Experimentally, SiSe2 (phase not stated) has a formation enthalpy of -177.6 kJ/mol (single crystal, 298.15 K, fluorine combustion calorimetry). HSE06+D3(BJ) gives silicon diselenide (space group Pa-3, #205) a formation energy per atom of -0.1 eV atom⁻¹. PET-MAD-S 1.6 (machine-learned potential) gives Ta5TiN6 (tantalum titanium nitride) (space group Imm2, #44) a formation energy per atom of -1.4 eV atom⁻¹.